DFT-r2SCAN predicts that triclinic GaScAg2SSe3 (P1, No. 1) has a frequency of the lowest Γ-point optical mode (negative values denote imaginary frequencies) of 23.48 1/cm, an average ε∞ of 6.715 and a long-wavelength refractive index n∞ averaged over polarisation directions of 2.591.

CHGNet 0.3.0 (machine-learned potential) gives orthorhombic Zn3HgTe4 (Amm2, No. 38) a frequency of the lowest Γ-point optical mode (negative values denote imaginary frequencies) of 18.19 1/cm.

PET-MAD-S 1.6 (machine-learned potential) predicts that rhombohedral AlCdF6 (R-3, No. 148) has a frequency of the lowest Γ-point optical mode (negative values denote imaginary frequencies) of 104.2 1/cm.

DFT-PBEsol predicts that trigonal Sc2Te (P-3m1, No. 164) has a frequency of the lowest Γ-point optical mode (negative values denote imaginary frequencies) of 158.7 1/cm.